First-principles data

Compound & Case & Theory & Remark & Thermodynamic charge transition level ε(0/-1) above the valence-band maximum of bixbyite In2O3 [eV] \\
\hline
near-interfacial O_i defect in a heterostructure of a-Al2O3 on bixbyite In2O3(001) & 2.7 Å deep in amorphous Al2O3 measured from interface 2, +2 state with 1 Al, 1 In and 1 O neighbours, -2 state with 2 Al and 2 In neighbours & TASK & one site in one model; a metastable level in HSE06; the defect moves or rebonds away from this site; not converged with the cell's size; its depth differs with its charge; the same calculation in HSE06 missed its lab check & 1.49 \\